DFT results

Q: What does GGA-PBEsol give for the band of the C-H stretch of CH bonded to two C and two Mo (the higher in wavenumber of 2 such; one mode per cell) at the reacting site after the step C5H5* → C5H4* + H* (earlier: Cp is adsorbed alone) on bare (110)-oriented Mo (1.1 nm² cell) (remark: such values missed their lab check in r2SCAN+rVV10; the product may have lower forms)?
A: The harmonic wavenumber is 2758 cm-1.

Task: estimate the PBEsol on rescaled r²SCAN geometries result for a free-standing 0.87 nm diameter [110] nanowire of Mo3Si (Pm-3n) (28 atoms per repeat, as Mo21Si7, 300 K, current along the wire) (remark: not checked against measurements).
Answer: ballistic conductance 2.82 G₀, ballistic conductance per cross-sectional area 0.374 ×10¹⁵ S/m², ratio to the bulk's ballistic conductance per area 0.486 and ratio to the bulk's conductivity (at the same constant relaxation time) 0.228

Task: estimate the r²SCAN+rVV10//rev-vdW-DF2 result for NbI5/Si-terminated NbSi2(10-12) with an I precoverage of 5.2 nm⁻² (1.53 nm² cell) (remark: a rough estimate, and no saddle; the path's top lies elsewhere).
Answer: energy to press the molecule through the layer, relative to the gas 1.38 eV

Q: What does r²SCAN give for an O atom (bonded to 2 Ga and 1 Zn; 3.18 Å from the defect) at an O vacancy (charge +2; the missing O was bonded to 4 Zn; nearest metals Zn at 2.2 Å, Zn at 2.5 Å, Zn at 2.6 Å, Ga at 3.3 Å and Ga at 3.6 Å) in amorphous oxide with a metal composition of In:Ga:Zn = 1:1:2 (remark: such values missed their lab check; a learned potential made the glass)?
A: The quadrupole coupling C_Q of ¹⁷O is 5.38 MHz and the field-gradient asymmetry η is 0.65.

Q: What does optB88-vdW//rev-vdW-DF2 give for AlH3(N(CH3)3) adsorbed on Al-terminated Al3Ti(110) precovered with 15.0 F per nm² (1.4 nm² cell) (remark: the same calculation in rev-vdW-DF2 missed its lab check on clean surfaces; the surface itself rearranges; the layer rearranges into a lower form than its reference; an adsorbed state may be short-lived; it may split as it lands; may include a further rebuilding of the surface)?
A: The adsorption energy (negative if bound) is -1.07 eV.

Q: What does PBEsol ΔSCF on r²SCAN+rVV10 geometries give for a C atom (in C5O5W; bonded to O and W; one of 3 alike) of the adsorbed product of the step W(CO)6 → W(CO)5* + CO* on adsorbate-free Cu (111) facet (coverage 1.14 per nm²) (remark: its lab check passed, but had no case like this; the product may have lower forms)?
A: The core-level C 1s binding energy (from the Fermi level, calibrated to one measured line) is 286.04 eV.

Q: What does PBEsol ΔSCF on r²SCAN+rVV10 geometries give for a C atom (in C2H5Al; bonded to 2 H, C and Al) of the adsorbed product of the step O-H* + O-AlEt2* → (O)2AlEt* + C2H6 (earlier: AlEt3 monomer binds at O-H and loses Et as C2H6) on non-crystalline Ta2O5 carrying 4.7 OH per nm² of surface (coverage 0.79 per nm²) (remark: not checked against measurements; one small patch, and a learned potential made the glass; the surface is metastable, as it has a lower form; the product may have lower forms)?
A: The core-level C 1s binding-energy shift (relative to C bonded to 2 H, C and Al in gaseous AlEt3) is -1.20 eV.

Task: estimate the rev-vdW-DF2 result for CCOH(ads) → CCO(ads) + H(ads) on the Ir(100) surface (remark: this method missed its lab check).
Answer: activation barrier from the adsorbed reactant 1.11 eV